Calculated properties

Q: What does B3LYP-D4/C-PCM with 12 explicit outer waters give for the aqueous [In(C6H4O2)3]³⁻ ion (octahedral, singlet, ligand bound by 6 phenolic O; ligand, in any protonation state: catecholate)?
A: The mean bond length from In to the ligand's phenolic O is 2.183 Å, the hydrogen-bond number NHB (donor: solute, acceptor: outer waters) is 0.00 and the number of hydrogen bonds donated to the solute by outer-shell water molecules is 9.